DFT results

DFT-r2SCAN predicts that the Mn_{Ni} defect in NiRh2MgN (P4/mmm, no. 123) (1/6 substitution) has an electronic DOS in a window of about ±0.4 eV centered on the Fermi energy of 0.634 states/eV per atom, a degree of spin polarisation around EF of 3.60 %, a net spin magnetization integrated over the cell of 1.856 Bohr magnetons and a max. atomic spin moment ms of 3.196 Bohr magnetons. DFT (LDA) predicts that the Pd_{Ni} defect in Sn6Au3Ni2Co (C2/m, no. 12) (25% Pd-doped) has an electronic DOS in a window of about ±0.4 eV centered on the Fermi energy of 0.507 states/eV per atom. r²SCAN+D3(BJ) gives the Va_{Ge}⁰ defect in Cu3La2Ge (Fmmm, no. 69) (supercell of 36 atoms) an electronic DOS in a window of about ±0.4 eV centered on the Fermi energy of 0.629 states/eV per atom. DFT (LDA) gives Zn8Pt (I4/mmm, no. 139) an electronic DOS in a window of about ±0.4 eV centered on the Fermi energy of 0.261 states/eV per atom.